Calculated properties

a-InGaZnO4 (cooling rate 3 K/ps), In atom (bonded to 5 O; to 4 O without the defect; 2.39 Å from the defect) at interstitial H (charge -1; as a hydroxyl; nearest metals Ga at 2.4 Å, In at 2.4 Å, Zn at 2.4 Å, In at 2.7 Å and Ga at 3.4 Å)
functional: r2SCAN
remark: not checked against measurements; a learned potential made the glass; metals trap two of the electrons, and in HSE06 such forms are almost never as stable as charge +1; includes a lasting rearrangement of the glass; without the cell's charged background, about 0.2 eV higher per unit of positive charge; with the core hole its sign may differ
ΔE_B(In 1s, initial state) with respect to the pristine-film In average: 0.54 eV
change in the atom's initial-state In 1s binding energy on introducing the defect: -0.13 eV